First-principles data

| compound | space group | case | method | remark | maximum local spin moment [μ_B] |
|---|---|---|---|---|---|
| CoFeGe2 | P2_1 | keeping the FeCoSi2 lattice | LDA | - | 0.697 |
| Mo3S5Se3Ta | P3m1 | +1% isotropic strain within the (0001) plane | r2SCAN+rVV10 | doubtful | 0.449 |
| Eu2SnTiO6 | P4/mmm | - | LDA | - | 6.656 |
| Cs2O4TlV | P2_1/m | - | PBE+U | - | 0.000 |
| CrGeTe3 | - | sheet, isotropic in-plane strain of +3.2% | LDA | - | 2.810 |
| Cr2O6SnSr | Amm2 | - | PBE+U | - | 2.800 |
| CoLi2MnO4 | P2/c | - | r²SCAN | - | 2.890 |
| CoLi2O4Ti | C2/m | - | LDA+U | - | 2.639 |
| Ba3IrNiO6 | R-3c | - | r²SCAN | - | 1.580 |
| Mn6Ag3O13 | C2/m | - | r²SCAN | - | 3.560 |
| CrMnO8V2 | C2/m | +1% isotropic strain within the (001) plane | SCAN | - | 3.587 |
| GdPdSn | Pnma | - | PBE+U | - | 6.930 |
| vanadium disulfide (VS2) | - | sheet, isotropic in-plane strain of +2.4% | r²SCAN | - | 1.189 |
| CHfNV | P4/mmm | keeping the TiHfCN lattice | r²SCAN | doubtful | 1.597 |
| MnNa5O2S | P4/mmm | - | PBEsol | - | 4.066 |
| Li4TaCo3O8 | R-3m | - | r2SCAN+rVV10 | - | 2.794 |